Computed values

DFT (r2SCAN) gives Ge substituting for As in Al5P3AsSb in R3m (1 in 4) (remark: doubtful: the moment doesn't fit the electron count, so bands are partly filled on this k-mesh) a total spin magnetic moment of the cell of 0.556 μB and a highest spin moment of any atom of 0.056 μB.
rVV10 gives chlorine substituting for selenium (Cl_Se) (site 1 of 2) in TiPt2S2Se4 in P-3m1 (1/16 substitution) a substitution energy of 0.0 eV.
DFT (r2SCAN) predicts that a neutral iridium antisite on the tantalum site (Ir_Ta) in ZrTa2Ir9 in P4/mmm (supercell of 24 atoms) has a N(E) within ~0.4 eV of EF of 0.597 states/eV per atom.
hybrid DFT (HSE06) gives lead substituting for iron (Pb_Fe) in FeVO4 in Pnc2 (1/4 substitution) (remark: not the ground state; doubtful: the moment doesn't fit the electron count, so bands are partly filled on this k-mesh) a computed largest energy gap near the Fermi level of 1.828 eV, a computed occupied-unoccupied gap of 0.000 eV, a total spin magnetic moment of the cell of 14.5 μB and a highest spin moment of any atom of 4.217 μB. Experiment gives undoped FeVO4 (P-1) an optical gap of 2.1 eV.
optB86b-vdW predicts that VSiC2 in P3m1 has a N(E) within ~0.4 eV of EF of 0.393 states/eV per atom.
DFT (r2SCAN) gives WCo8 in I4/mmm a volume per atom of 11 A^3/atom.
WC predicts that a neutral oxygen-site vacancy (V_O) (site 2 of 4) in Ag3AsO4 in P-1 (32-atom supercell, referenced to the pure elements) (remark: doubtful: it includes the strain energy of another functional's geometry) has an E_f of 1.5 eV.
HISS predicts that mercury substituting for thallium (Hg_Tl) in Tl3NbS4 in I-43m (8.33% Hg doping) has a computed largest energy gap near the Fermi level of 1.121 eV, a computed occupied-unoccupied gap of 0.980 eV, a total spin magnetic moment of the cell of 1 μB and a highest spin moment of any atom of 0.375 μB. Experiment gives undoped Tl3NbS4 (I-43m) a band gap of 2.58 eV.
hybrid DFT (HSE06) gives a neutral platinum antisite on the gallium site (Pt_Ga) (4-fold site) in La2Pt4Ga3Al in P-4m2 (supercell of 30 atoms) a N(E) within ~0.4 eV of EF of 0.517 states/eV per atom.
OFR2 predicts that TiTa2Nb3C3 in R3 has a N(E) within ~0.4 eV of EF of 0.551 states/eV per atom.
DFT (PBEsol) predicts that gallium substituting for zinc (Ga_Zn) (site 2 of 2) in MnZn3Te4 in P-42m (1/12 substitution) (remark: doubtful: the moment doesn't fit the electron count, so bands are partly filled on this k-mesh) has a total spin magnetic moment of the cell of 0.607 μB and a highest spin moment of any atom of 4.174 μB.
r2SCAN+rVV10 gives the (10-10) Rb2LiCrI6 surface in P-3m1 (6.8 Å thick layer) a valence band maximum below the vacuum level of 5.6 eV.
hybrid DFT (HSE06) gives the (11-20) surface of RbAlSbH in R3m (17.5 Å film) a surface energy of 0.4 J m-2.
SOGGA gives a neutral interstitial oxygen atom (O_i) in Mg3RhCu2 in P-3m1 (36-atom supercell, referenced to the pure elements) (remark: doubtful: it includes the strain energy of another functional's geometry) an E_f of -3.0 eV.
hybrid DFT (HSE06) predicts that the (100) MgPt5Al2 surface in I4/mmm (6.0 Å thick layer) has a work function Φ of 4.8 eV.
DFT (r2SCAN) predicts that the (100) surface of Hf2CuIn in I4/mmm (6.6 Å film) has a mean nearest-neighbour (NN) spacing of 2.808 Å, a film thickness measured between the outermost atomic centers of 4.506 Å and a shortest interatomic distance of 2.673 Å.
DFT (PBEsol) predicts that Ga6Al15Si2P19 in P1 (far pair) (remark: doubtful) has a total spin magnetic moment of the cell of 0.500 μB and a highest spin moment of any atom of 0.059 μB.
vdW-DF3-opt1 predicts that the (0001) TaZn3 surface in P63/mmc (6.7 Å thick layer) has a N(E) within ~0.2 eV of EF of 0.955 states/eV per atom.
PET-OMAD-S (machine-learned potential) gives a neutral zinc-site vacancy (V_Zn) in Nb4AuZnC2 in P-6m2 (32-atom supercell, referenced to the pure elements) an E_f of 2.0 eV.
hybrid DFT (HSE06) gives the (11-20) MgHg2ZnS4 surface in R3m (6.0 Å thick layer) a valence band maximum below the vacuum level of 6.4 eV.
revTPSS predicts that La2PdZnO6 in R-3 has a computed largest energy gap near the Fermi level of 1.619 eV and a computed occupied-unoccupied gap of 1.619 eV.
DFT (LDA) gives a sheet of Sc2SbAsSTe5 (remark: doubtful) a valence band maximum below the vacuum level of 5.1 eV.
DFT (r2SCAN) gives Sr2AuZn4Al3 in P-4m2 a N(E) within ~0.4 eV of EF of 0.403 states/eV per atom.
DFT (PBEsol) predicts that the (010) Mn3Fe2Co surface in Cmm2 (5.9 Å thick layer) (remark: doubtful) has a mean nearest-neighbour (NN) spacing of 2.361 Å, a film thickness measured between the outermost atomic centers of 4.110 Å and a shortest interatomic distance of 2.313 Å.